Computed values

formula, case, theory, remark, binding energy E_b of the zinc 2p3/2 level with respect to the vacuum level of the surface without adsorbates (calibrated to one measured line) [eV]
bare amorphous InGaZnO4, "Zn atom (in C2H5Zn; bonded to C, and to 2 O of the surface) of reacted ZnEt2 (split into C2H5Zn (on O) and C2H5 (on In)), coverage 0.86 per nm²", PBEsol ΔSCF on r2SCAN+rVV10 geometries, "its lab check passed, but had no case like this; one small patch, and a learned potential made the glass; its calibration, in a metal, may not carry over; other products may be lower", 1027.09